First-principles data

At the r2SCAN level, La2YPd9 (P4/mmm) shows a smallest palladium–palladium separation d_min of 2.89 angstrom, a nearest-neighbour Y–Pd distance of 2.89 angstrom and a nearest-neighbour La–Pd distance of 2.95 angstrom.
At the r2SCAN+U level, LaNpO2Cl2 (P4mm) shows a nearest-neighbour Np–O distance of 2.37 angstrom, a nearest-neighbour La–O distance of 2.38 angstrom and a nearest-neighbour Np–Cl distance of 3.12 angstrom.
According to r2SCAN, Li2CuBr4 (C2/m) has a nearest-neighbour Cu–Br distance of 2.45 angstrom and a nearest-neighbour Li–Br distance of 2.65 angstrom.
At the r2SCAN level, Ti5Cr (Cmmm) shows a nearest-neighbour Ti–Cr distance of 2.77 angstrom and a smallest titanium–titanium separation d_min of 2.79 angstrom.
At the r2SCAN level, Zr3Cu4Ga4 (Immm) shows a nearest-neighbour Cu–Ga distance of 2.42 angstrom, a nearest-neighbour Zr–Ga distance of 2.81 angstrom and a nearest-neighbour Zr–Cu distance of 2.89 angstrom.
According to r2SCAN+rVV10, Co2Ta4Se13 (C2/m) has a nearest-neighbour Co–Se distance of 2.36 angstrom, a nearest-neighbour Ta–Se distance of 2.50 angstrom and a smallest selenium–selenium separation d_min of 2.62 angstrom.
At the r2SCAN+rVV10 level, CuSbTe3 (P21/m) shows a nearest-neighbour Cu–Te distance of 2.59 angstrom and a nearest-neighbour Sb–Te distance of 2.92 angstrom.
According to r2SCAN, Mg5CuZn (P4/mmm) has a nearest-neighbour Mg–Cu distance of 2.69 angstrom, a smallest magnesium–magnesium separation d_min of 2.94 angstrom and a nearest-neighbour Mg–Zn distance of 2.97 angstrom.
At the r2SCAN level, Zr3CoNiAuAl3 (P-6) shows a nearest-neighbour Ni–Al distance of 2.45 angstrom, a nearest-neighbour Zr–Co distance of 2.64 angstrom and a nearest-neighbour Au–Al distance of 2.70 angstrom.
At the r2SCAN level, Al2O3 (Pbca) shows a nearest-neighbour Al–O distance of 1.83 angstrom.
At the r2SCAN+rVV10 level, LiUPuS4 (Imma) shows a nearest-neighbour Li–S distance of 2.57 angstrom, a nearest-neighbour U–S distance of 2.70 angstrom and a nearest-neighbour Pu–S distance of 2.78 angstrom.
According to r2SCAN, Na2Sr3CeO6 (C2/m) has a nearest-neighbour Ce–O distance of 2.29 angstrom, a nearest-neighbour Sr–O distance of 2.46 angstrom and a nearest-neighbour Na–O distance of 2.55 angstrom.
According to r2SCAN+rVV10, FrRb4Br5 (Immm) has a nearest-neighbour Rb–Br distance of 3.39 angstrom and a nearest-neighbour Fr–Br distance of 3.49 angstrom.
According to r2SCAN+rVV10, Cs2GeO2 (P-1) has a nearest-neighbour Ge–O distance of 1.78 angstrom and a nearest-neighbour Cs–O distance of 2.92 angstrom.
At the r2SCAN level, LaAcCu2Ge2 (P-3m1) shows a nearest-neighbour Cu–Ge distance of 2.51 angstrom, a nearest-neighbour La–Cu distance of 3.22 angstrom and a nearest-neighbour Ac–Ge distance of 3.33 angstrom.
At the r2SCAN level, LaYRh4 (F-43m) shows a smallest rhodium–rhodium separation d_min of 2.67 angstrom, a nearest-neighbour La–Rh distance of 3.14 angstrom and a nearest-neighbour Y–Rh distance of 3.14 angstrom.
At the r2SCAN+U+rVV10 level, LiV3OF11 (P21) shows a nearest-neighbour V–O distance of 1.69 angstrom, a nearest-neighbour V–F distance of 1.71 angstrom and a nearest-neighbour Li–F distance of 1.85 angstrom.
At the r2SCAN level, Ba7Ti(BO3)6 (R-3) shows a nearest-neighbour B–O distance of 1.37 angstrom, a nearest-neighbour Ti–O distance of 1.97 angstrom and a nearest-neighbour Ba–O distance of 2.61 angstrom.
According to r2SCAN, AlTa3(PO4)6 (R3) has a nearest-neighbour P–O distance of 1.48 angstrom, a nearest-neighbour Al–O distance of 1.87 angstrom and a nearest-neighbour Ta–O distance of 1.94 angstrom.
According to r2SCAN, Hf4GeC2As (P-6m2) has a nearest-neighbour Hf–C distance of 2.30 angstrom, a nearest-neighbour Hf–As distance of 2.71 angstrom and a nearest-neighbour Hf–Ge distance of 2.85 angstrom.
At the r2SCAN level, Sr3Pd2Au9 (Immm) shows a smallest gold–gold separation d_min of 2.73 angstrom, a nearest-neighbour Pd–Au distance of 2.81 angstrom, a nearest-neighbour Sr–Pd distance of 3.15 angstrom and a nearest-neighbour Sr–Au distance of 3.24 angstrom.
At the r2SCAN+rVV10 level, Ag2BrClF (C2/m) shows a nearest-neighbour Ag–F distance of 2.23 angstrom, a nearest-neighbour Ag–Cl distance of 2.41 angstrom and a nearest-neighbour Ag–Br distance of 2.76 angstrom.
At the r2SCAN level, Sr3Au2In3 (Cmcm) shows a nearest-neighbour Au–In distance of 2.82 angstrom, a nearest-neighbour Sr–Au distance of 3.28 angstrom and a nearest-neighbour Sr–In distance of 3.35 angstrom.
According to r2SCAN, LaScO3 (I4/mcm) has a nearest-neighbour Sc–O distance of 2.04 angstrom and a nearest-neighbour La–O distance of 2.49 angstrom.